First-principles data

Within OFR2, TiAgGa2 in No. 123 (same cell size and shape as ZrAgGa2) is found to have an average DOS within approximately ±0.2 eV of the Fermi level of 0.481 states/eV per atom and an average band velocity magnitude at E_F of 4.658 10⁵ m/s. Within HSE, HfNiP in P-6m2 (+2.4% biaxial strain in the (0001) plane) is found to have an average DOS within approximately ±0.2 eV of the Fermi level of 0.439 states/eV per atom, an average band velocity magnitude at E_F of 5.202 10⁵ m/s, a total energy per atom referenced to zero strain of 22.18 meV per atom and a mean in-plane stress (negative in compression) of 9.730 GPa.